Simulation summary

According to HSE06+BSE, SrBePH [P3m1] has an index of refraction at 589 nm (excitons included) of 3.181.
According to HSE06+BSE, SrCa2MgO4 [Cmmm] has an index of refraction at 589 nm (excitons included) of 2.040.
According to HSE06+BSE, Sr3Sc2O5Te [P4/mmm] has an index of refraction at 589 nm (excitons included) of 2.340.
According to HSE06+BSE, Ca2SF2 [P-3m1] has an index of refraction at 589 nm (excitons included) of 2.006.